First-principles data

According to HISS, interstitial H in amorphous In-Ga-Zn oxide (In:Ga:Zn = 5:1:6) (remark: a learned potential made the glass; not checked against measurements) has a σ of the lowest one-hop proton barrier to another O over sites, charge +1 of 0.29 eV.
At the DD-PBE0 level, interstitial H in amorphous In-Ga oxide (In:Ga = 1:2) (remark: a learned potential made the glass; not checked against measurements; in r2SCAN it would probably ionise first at some sites; a larger cell would probably lower r2SCAN's barrier at most sites) shows a standard deviation across sites of the minimum activation energy for a single hop of H from a metal to a hydroxyl, in the -1 charge state of 0.50 eV.
At the HSE06 (relaxed in HSE06) level, single hydrogen atom at an oxygen vacancy site in amorphous In-Ga-Zn oxide, cation ratio In:Ga:Zn = 1:3:6 (remark: a learned potential made the glass; not checked against measurements) shows a standard deviation across sites of the minimum activation energy for a single hop of H from a metal to a hydroxyl, in the +1 charge state of 0.32 eV and a standard deviation over sites of the lowest single-hop migration barrier for H moving between metal atoms, charge state +1 of 0.57 eV.
According to HSE06 (relaxed in HSE06), an O vacancy in amorphous In-Ga-Zn oxide (In:Ga:Zn = 1:4:1) (remark: a learned potential made the glass; not checked against measurements) has a standard deviation over sites of the lowest single-hop vacancy migration barrier, charge +2 of 0.31 eV.
According to r2SCAN, oxygen vacancy in amorphous In–Ga–Zn–O (In:Ga:Zn = 3:1:2) (remark: a learned potential made the glass; not checked against measurements) has a standard deviation over sites of the lowest single-hop vacancy migration barrier, charge +2 of 0.24 eV.
According to HISS, oxygen vacancy in amorphous In–Ga–Zn–O (In:Ga:Zn = 1:3:2) (remark: a learned potential made the glass; not checked against measurements; in r2SCAN it would probably ionise first at most sites; a larger cell would probably lower r2SCAN's barrier at some sites) has a standard deviation over sites of the lowest single-hop vacancy migration barrier, charge 0 of 0.51 eV.
According to HISS, oxygen vacancy in amorphous indium–zinc oxide (In:Zn atomic ratio 5:1) (remark: a learned potential made the glass; not checked against measurements) has a standard deviation over sites of the lowest single-hop vacancy migration barrier, charge +2 of 0.33 eV.
According to HISS, two H trapped at one O vacancy in amorphous In–Ga–O with an In:Ga cation ratio of 2:1 (remark: a learned potential made the glass; not checked against measurements; in r2SCAN it would probably ionise first at most sites) has a standard deviation over sites of the lowest single-hop migration barrier for H moving between metal atoms, charge state 0 of 0.62 eV.